Calculated properties

According to HSE, Cs2Sn2Br5Cl (Pmc21) (remark: doubtful: the cell and its end members may not have kept one structure) has a formation energy referenced to the Pnma phases of CsSnBr3 and CsSnCl3 of 4.660 meV atom⁻¹. According to r2SCAN+D3(BJ), Cs4Sn4Br5Cl7 (Pm) (remark: doubtful: it includes the strain energy of another functional's geometry) has a formation energy referenced to the Pnma phases of CsSnBr3 and CsSnCl3 of 5.444 meV atom⁻¹.